Q: What does DFT-LDA give for a (100) slab of B27 TiSi (9.8 Å film)?
A: The electron work function is 3.17 eV.